Computed values

crystal; case; functional; remark; shortest pseudocubic lattice parameter [Å]; length of the middle pseudocubic axis [Å]; longest pseudocubic lattice parameter [Å]
tetragonal (P42/nmc) Hf0.5Zr0.5O2 with Ga on 12.5% of the cation sites and compensating vacancies on 3.12% of the O sites; clamped to the polar phase's (001) plane at +2% biaxial strain, in its own lowest orientation, one quasi-random Hf14Zr14Ga4O62 cell; r2SCAN+rVV10; "not checked against measurements; the tetragonal cell is distorted, and is tetragonal only on average"; 5.009; 5.115; 5.356
antipolar orthorhombic (Pbca) HfO2 with Sr on 3.12% of the cation sites and compensating vacancies on 1.56% of the O sites; clamped to the polar phase's (001) plane at 0% biaxial strain, in its own lowest orientation, one quasi-random Hf31SrO63 cell; GGA-PBEsol; not checked against measurements; 5.023; 5.064; 5.240
Ti:HfO2 in the antipolar Pbca phase, 18.8 cation% Ti; fully relaxed, single Hf26Ti6O64 SQS; DFT-LDA; not checked against measurements; 4.891; 4.955; 5.128
polar orthorhombic (Pca21) ZrO2 with Ca on 3.12% of the cation sites and compensating vacancies on 1.56% of the O sites; clamped to the polar phase's (001) plane at -2% biaxial strain, in its own lowest orientation, one quasi-random Zr31CaO63 cell; GGA-PBEsol; not checked against measurements; 4.953; 5.154; 5.282
t-phase ZrO2 (space group P42/nmc) with 3.12 cation% Mg and 6.25 cation% Ta; fully relaxed, single Zr29Ta2MgO64 SQS; r2SCAN+rVV10; not checked against measurements; 5.070; 5.071; 5.201
antipolar orthorhombic (Pbca) ZrO2 with La on 6.25% of the cation sites and Ta on 6.25% of the cation sites; stress-free, one quasi-random Zr28La2Ta2O64 cell; DFT-LDA; not checked against measurements; 5.023; 5.062; 5.224
Ti:HfO2 in the non-polar Pbcn phase, 6.25% Ti on cation sites; ε_xx = ε_yy = -2% referred to the polar phase's (001) plane, this phase's own lowest-energy orientation, one SQS realization, Hf30Ti2O64; GGA-PBEsol; not checked against measurements; 4.899; 5.114; 5.711
t-phase ZrO2 (space group P42/nmc) with 3.12 cation% Ca and 6.25 cation% Ta; fully relaxed, single Zr29Ta2CaO64 SQS; HSE; not checked against measurements; 5.079; 5.085; 5.212
P42/nmc-phase ZrO2 with 6.25% La cation substitution, charge-compensated by vacancies on 1.56% of O sites, plus uncompensated vacancies on another 1.56% of O sites; fully relaxed, single Zr30La2O62 SQS; DFT-LDA; not checked against measurements; 5.060; 5.071; 5.134
Sn-doped monoclinic ZrO2 (P21/c) with 12.5% of cation sites substituted; fully relaxed, single Zr28Sn4O64 SQS; GGA-PBEsol; not checked against measurements; 5.128; 5.195; 5.313
Sr:Hf0.5Zr0.5O2 in the antipolar Pbca phase, 9.38 cation% Sr, with compensating V_O on 4.69% of O sites; fully relaxed, single Zr15Hf14Sr3O61 SQS; r2SCAN+rVV10; not checked against measurements; 5.047; 5.154; 5.279
vacancy-compensated Mg-doped Hf0.5Zr0.5O2 (monoclinic, P21/c) with 3.12% Mg on cation sites and 1.56% vacancies on O sites; ε_xx = ε_yy = -1% referred to the polar phase's (001) plane, this phase's own lowest-energy orientation, one SQS realization, Zr16Hf15MgO63; r²SCAN; not checked against measurements; 4.999; 5.205; 5.337
charge-compensated Ho-doped tetragonal Hf0.5Zr0.5O2 (P42/nmc) with Ho on 6.25% of cation sites and vacancies on 1.56% of O sites; fully relaxed, single Hf15Zr15Ho2O63 SQS; r²SCAN; not checked against measurements; 5.092; 5.100; 5.193
charge-compensated La-doped tetragonal ZrO2 (P42/nmc) with La on 6.25% of cation sites and vacancies on 1.56% of O sites; ε_xx = ε_yy = +2% referred to the polar phase's (111) plane, this phase's own lowest-energy orientation, one SQS realization, Zr30La2O63; r2SCAN+rVV10; "not checked against measurements; the tetragonal cell is distorted, and is tetragonal only on average"; 5.145; 5.166; 5.264
antipolar Pbca polymorph of ZrO2 co-substituted with yttrium (12.5% of metal sites) and silicon (6.25% of metal sites) and compensated by oxygen vacancies (3.12% of oxygen sites); fully relaxed, single Zr26Y4Si2O62 SQS; r²SCAN; not checked against measurements; 5.091; 5.137; 5.265
antipolar Pbca polymorph of Hf0.5Zr0.5O2 co-substituted with gadolinium (12.5% of metal sites) and silicon (6.25% of metal sites) and compensated by oxygen vacancies (3.12% of oxygen sites); fully relaxed, single Hf13Zr13Gd4Si2O62 SQS; r2SCAN+rVV10; not checked against measurements; 5.075; 5.111; 5.209